| crystal | space group | case | method | result |
|---|---|---|---|---|
| CoAgCu | P3m1 | -4.5% biaxial strain in the (0001) plane, other dimensions held | PBEsol | ⟨dNN⟩ 2.469 angstrom; shortest Cu–X distance (X in the first shell) 2.443 angstrom; largest Cu–ligand distance in the first coordination shell 2.673 angstrom |
| CoAgInSb | Pmn2_1 | on the lattice of CoAgAlSb | PBE | ⟨dNN⟩ 2.617 angstrom; mean distance d_avg of the 6 nearest atoms from the In site 2.693 angstrom |
| ordered Ge0.4Si0.6O2 | C2 | +1% biaxial strain in the (001) plane, other dimensions held | PBE | ⟨dNN⟩ 1.659 angstrom; shortest Si–X distance (X in the first shell) 1.623 angstrom; largest Si–ligand distance in the first coordination shell 1.646 angstrom |
| gamma-germanium nitride | Fd-3m | +1.5% biaxial strain in the (001) plane, other dimensions held | PBEsol | ⟨dNN⟩ 1.943 angstrom; shortest N–X distance (X in the first shell) 1.921 angstrom; largest N–ligand distance in the first coordination shell 2.018 angstrom |
| SrZrO3 (strontium zirconate) | Cm | on the lattice of CaZrO3 | PBE | ⟨dNN⟩ 2.099 angstrom; mean distance d_avg of the 7 nearest atoms from the Sr site 2.510 angstrom |
| Ti2N2O | Cmc2_1 | on the lattice of Ge2N2O | PBEsol | ⟨dNN⟩ 1.831 angstrom; mean distance d_avg of the 4 nearest atoms from the Ti site 1.864 angstrom |
| Au2CuSn3 | P6_3/mcm | +3% biaxial strain in the (0001) plane, other dimensions held | PBEsol | ⟨dNN⟩ 2.718 angstrom; shortest Cu–X distance (X in the first shell) 2.696 angstrom; largest Cu–ligand distance in the first coordination shell 2.740 angstrom |
| ordered WSe1.5S0.5 | Cm | +2.4% biaxial strain in the (001) plane, other dimensions held | r²SCAN+D3(BJ) | ⟨dNN⟩ 2.483 angstrom; shortest W–X distance (X in the first shell) 2.420 angstrom; largest W–ligand distance in the first coordination shell 2.552 angstrom |
| NbWS4 | - | nanosheet, +2% uniaxial strain in its plane, at right angles to a shortest lattice vector, other dimensions held | PBEsol | ⟨dNN⟩ 2.418 angstrom; z_max − z_min of the atomic positions 3.106 angstrom; shortest Nb–X distance (X in the first shell) 2.441 angstrom; largest Nb–ligand distance in the first coordination shell 2.480 angstrom |
| WO2 (tungsten dioxide) | - | nanosheet | PBE | ⟨dNN⟩ 2.051 angstrom; z_max − z_min of the atomic positions 2.474 angstrom; lattice parameter a 2.834 angstrom; mean distance d_avg of the 3 nearest atoms from the O site 2.051 angstrom |
| In2AlGaAs4 | Pm | +2.25% biaxial strain in the (010) plane, other dimensions held | PBE | ⟨dNN⟩ 2.568 angstrom; shortest In–X distance (X in the first shell) 2.669 angstrom; largest In–ligand distance in the first coordination shell 2.720 angstrom |
| ZrMoC2 | P4/mmm | +2.25% uniaxial strain along [001], other dimensions held | PBEsol | ⟨dNN⟩ 2.251 angstrom; shortest C–X distance (X in the first shell) 2.251 angstrom; largest C–ligand distance in the first coordination shell 2.280 angstrom |
| RbO3Cl | P2_1/m | on the lattice of KO3Cl | PBEsol | ⟨dNN⟩ 1.754 angstrom; mean distance d_avg of the 9 nearest atoms from the Rb site 2.922 angstrom |
| FeMoSi2 | P21 | +1.5% shear strain between [010] and [100] | PBEsol | ⟨dNN⟩ 2.330 angstrom; shortest Fe–X distance (X in the first shell) 2.253 angstrom; largest Fe–ligand distance in the first coordination shell 2.906 angstrom |
| PdAs2 (palladium diarsenide) | I4/mmm | +2.4% biaxial strain in the (001) plane, other dimensions held | PBE+D3(BJ) | ⟨dNN⟩ 2.721 angstrom; shortest Pd–X distance (X in the first shell) 2.721 angstrom; largest Pd–ligand distance in the first coordination shell 3.060 angstrom |
| CuO (cupric oxide) | P4_2/mmc | on the lattice of AgO | PBE | ⟨dNN⟩ 2.155 angstrom; mean distance d_avg of the 4 nearest atoms from the Cu site 2.155 angstrom |